With HSE06 hybrid DFT, we obtain for the Au1 Rb1 S2 Se1 (100) surface (space group No. 15) (thickness t = 9.1 Å) (remark: doubtful: the cells may differ in a second way, such as a distortion that only some of them made, so their differences needn't come from the stated change) a height difference between the highest and lowest nuclei in the film of 7.299 Å. Calculations on the Cl4 H1 Na5 (11$\bar{2}$0) surface (space group No. 166) (thickness t = 3.9 Å) with HSE06 hybrid DFT yield a height difference between the highest and lowest nuclei in the film of 2.212 Å and a minimum atomic pair distance r$_{min}$ of 2.129 Å. Calculations on the (11-20) surface of SrZnBiH (space group P3m1) (11.2 Å film) with HSE06 hybrid DFT yield a height difference between the highest and lowest nuclei in the film of 11.11 Å and a minimum atomic pair distance r$_{min}$ of 1.631 Å. Calculations on the Ba1 Bi1 In3 (100) surface (space group No. 107) (thickness t = 7.3 Å) with DFT (PBEsol) (remark: doubtful: the cells may differ in a second way, such as a distortion that only some of them made, so their differences needn't come from the stated change) yield a height difference between the highest and lowest nuclei in the film of 5.229 Å. Calculations on the At1 H4 N1 (110) surface (space group No. 215) (thickness t = 6.2 Å) with HSE06 hybrid DFT yield a height difference between the highest and lowest nuclei in the film of 4.338 Å and a minimum atomic pair distance r$_{min}$ of 1.017 Å. With HSE06 hybrid DFT, we obtain for the Cs2 H4 Pt1 (100) surface (space group No. 136) (thickness t = 12.2 Å) a height difference between the highest and lowest nuclei in the film of 11.29 Å and a minimum atomic pair distance r$_{min}$ of 1.639 Å. Calculations on the rock-salt sodium hydride (001) surface (thickness t = 11.9 Å) with r2SCAN meta-GGA yield a height difference between the highest and lowest nuclei in the film of 9.592 Å and a minimum atomic pair distance r$_{min}$ of 2.385 Å. With HSE06 hybrid DFT, we obtain for the H6 Ir1 Na1 Ra1 (110) surface (space group No. 216) (thickness t = 11.2 Å) a height difference between the highest and lowest nuclei in the film of 10.50 Å and a minimum atomic pair distance r$_{min}$ of 1.650 Å. With r2SCAN meta-GGA, we obtain for the Ba1 H4 Ti1 (11$\bar{2}$0) surface (space group No. 166) (thickness t = 8.6 Å) a height difference between the highest and lowest nuclei in the film of 7.952 Å and a minimum atomic pair distance r$_{min}$ of 1.859 Å. With r2SCAN meta-GGA, we obtain for the (110) surface of Co2NiB (space group I-4) (11.8 Å film) a height difference between the highest and lowest nuclei in the film of 10.52 Å and a minimum atomic pair distance r$_{min}$ of 2.028 Å. Calculations on the H2 Pd1 Rb2 (001) surface (space group No. 139) (thickness t = 12.7 Å) with r2SCAN meta-GGA yield a height difference between the highest and lowest nuclei in the film of 9.862 Å and a minimum atomic pair distance r$_{min}$ of 1.690 Å. With HSE06 hybrid DFT, we obtain for the H1 I1 O1 Sr1 (11$\bar{2}$0) surface (space group No. 186) (thickness t = 6.3 Å) a height difference between the highest and lowest nuclei in the film of 5.393 Å and a minimum atomic pair distance r$_{min}$ of 0.960 Å. Calculations on the H1 Hf1 N1 (110) surface (space group No. 216) (thickness t = 7.0 Å) with HSE06 hybrid DFT yield a height difference between the highest and lowest nuclei in the film of 5.720 Å and a minimum atomic pair distance r$_{min}$ of 1.893 Å. Calculations on the F1 H2 K2 Rb1 (100) surface (space group No. 139) (thickness t = 7.9 Å) with HSE06 hybrid DFT yield a height difference between the highest and lowest nuclei in the film of 6.298 Å and a minimum atomic pair distance r$_{min}$ of 2.649 Å. With HSE06 hybrid DFT, we obtain for the Cs2 H6 Si1 (11$\bar{2}$0) surface (space group No. 164) (thickness t = 11.5 Å) a height difference between the highest and lowest nuclei in the film of 10.63 Å and a minimum atomic pair distance r$_{min}$ of 1.555 Å. With r2SCAN meta-GGA, we obtain for the Hf1 Mg1 Sc2 (10$\bar{1}$0) surface (space group No. 166) (thickness t = 3.7 Å) (remark: doubtful: a label or description may not fit the structure that was computed) a height difference between the highest and lowest nuclei in the film of 3.475 Å. With HSE06 hybrid DFT, we obtain for the strontium hydride fluoride (101) surface (space group No. 129) (thickness t = 13.3 Å) a height difference between the highest and lowest nuclei in the film of 11.85 Å and a minimum atomic pair distance r$_{min}$ of 2.488 Å. With HSE06 hybrid DFT, we obtain for the H6 Ir1 Li1 Rb2 (11$\bar{2}$0) surface (space group No. 164) (thickness t = 5.9 Å) a height difference between the highest and lowest nuclei in the film of 4.646 Å and a minimum atomic pair distance r$_{min}$ of 1.653 Å. With HSE06 hybrid DFT, we obtain for the (100) surface of AcHO2 (space group P21/m) (4.3 Å film) a height difference between the highest and lowest nuclei in the film of 4.103 Å and a minimum atomic pair distance r$_{min}$ of 0.959 Å. With HSE06 hybrid DFT, we obtain for the (100) surface of Rb2MgHF3 (space group Immm) (8.1 Å film) a height difference between the highest and lowest nuclei in the film of 6.630 Å and a minimum atomic pair distance r$_{min}$ of 1.941 Å. Calculations on the Au1 Cs1 H3 (100) surface (space group No. 139) (thickness t = 9.3 Å) with HSE06 hybrid DFT yield a height difference between the highest and lowest nuclei in the film of 8.917 Å and a minimum atomic pair distance r$_{min}$ of 1.627 Å. Calculations on the (100) surface of KPdH (space group Cmcm) (13.6 Å film) with HSE06 hybrid DFT yield a height difference between the highest and lowest nuclei in the film of 10.84 Å and a minimum atomic pair distance r$_{min}$ of 1.722 Å. With DFT (PBEsol), we obtain for the As1 Au1 H1 La1 (11$\bar{2}$0) surface (space group No. 156) (thickness t = 13.0 Å) a height difference between the highest and lowest nuclei in the film of 12.81 Å and a minimum atomic pair distance r$_{min}$ of 1.718 Å. With HSE06 hybrid DFT, we obtain for the F1 H2 K3 (100) surface (space group No. 71) (thickness t = 7.7 Å) a height difference between the highest and lowest nuclei in the film of 5.791 Å and a minimum atomic pair distance r$_{min}$ of 2.524 Å. Calculations on the Cl1 H1 O1 Sr1 (11$\bar{2}$0) surface (space group No. 186) (thickness t = 6.2 Å) with HSE06 hybrid DFT yield a height difference between the highest and lowest nuclei in the film of 4.882 Å and a minimum atomic pair distance r$_{min}$ of 0.958 Å. With HSE06 hybrid DFT, we obtain for the H4 K1 Mg1 Rb1 (100) surface (space group No. 107) (thickness t = 8.1 Å) a height difference between the highest and lowest nuclei in the film of 6.531 Å and a minimum atomic pair distance r$_{min}$ of 1.939 Å. Calculations on the Co5 Ir1 Ni1 (100) surface (space group No. 107) (thickness t = 5.1 Å) with DFT (PBEsol) (remark: doubtful: the cells may differ in a second way, such as a distortion that only some of them made, so their differences needn't come from the stated change) yield a height difference between the highest and lowest nuclei in the film of 5.013 Å and a minimum atomic pair distance r$_{min}$ of 2.308 Å. Calculations on the (001) surface of SrH4N2 (space group I41/amd) (13.6 Å film) with HSE06 hybrid DFT yield a height difference between the highest and lowest nuclei in the film of 12.13 Å and a minimum atomic pair distance r$_{min}$ of 1.020 Å. With DFT (PBEsol), we obtain for the (010) surface of Fe4Ni5 (space group Immm) (4.4 Å film) (remark: doubtful: a label or description may not fit the structure that was computed) a height difference between the highest and lowest nuclei in the film of 3.254 Å.